{"compound": "Sr adatom on free-standing O-doped 1H-TaS2 monolayer (one upper-face S replaced by O)", "system": "where it lands from above", "method": "rev-vdW-DF2", "Bader charge of Sr [e]": 1.57, "local magnetic moment on the Sr atom from Hirshfeld partitioning [μB]": 0.00, "total magnetisation [μB]": 0.0, "r_min(Sr–O) [angstrom]": 2.26, "r_min(Sr–S) [angstrom]": 2.85, "r_min(Sr–Ta) [angstrom]": 3.52}